Computed values

[Stillinger-Weber (force field)] rhombohedral HgSe2Zn (R3m), -1% (0001) biaxial strain (remark: without LO-TO splitting): highest optical phonon frequency at Γ = 320 cm⁻¹
[PET-OMAD-S (machine-learned potential)] orthorhombic AlIn3PSb3 (Pmm2) (remark: without LO-TO splitting): highest optical phonon frequency at Γ = 315 cm⁻¹
[GGA-PBE] orthorhombic CaHf2O6Sr (Pmm2) (remark: without LO-TO splitting): highest optical phonon frequency at Γ = 763 cm⁻¹
[MACE-MPA-0 (machine-learned potential)] monoclinic Ag9AuBiIn (Pm) (remark: without LO-TO splitting): highest optical phonon frequency at Γ = 128 cm⁻¹
[MACE-MPA-0+D3(BJ) (machine-learned potential)] wurtzite CdSe (P63mc), +1.5% uniaxial strain along [11-20] (remark: without LO-TO splitting): highest optical phonon frequency at Γ = 174 cm⁻¹
[PBEsol+D3(BJ)] BN (boron nitride), freestanding sheet (remark: without LO-TO splitting): highest optical phonon frequency at Γ = 1371 cm⁻¹
[GFN1-xTB (tight binding)] hexagonal SiSn3 (P63mc) (remark: without LO-TO splitting): highest optical phonon frequency at Γ = 347 cm⁻¹
[MACE-MPA-0 (machine-learned potential)] rhombohedral In2N4ScY (R-3m) (remark: without LO-TO splitting): highest optical phonon frequency at Γ = 491 cm⁻¹
[PET-OMAD-S+D3(BJ) (machine-learned potential)] monoclinic N8Si5Zr (Pm) (remark: without LO-TO splitting): highest optical phonon frequency at Γ = 1097 cm⁻¹
[GFN1-xTB (tight binding)] orthorhombic GeSi5Sn2 (Cmm2) (remark: without LO-TO splitting): highest optical phonon frequency at Γ = 467 cm⁻¹
[PET-OMat-S (machine-learned potential)] orthorhombic Ge2O8SiZr (Cmm2) (remark: without LO-TO splitting): highest optical phonon frequency at Γ = 822 cm⁻¹
[MACE-MPA-0 (machine-learned potential)] tetragonal ClILi6S2 (P4/mmm) (remark: without LO-TO splitting): highest optical phonon frequency at Γ = 577 cm⁻¹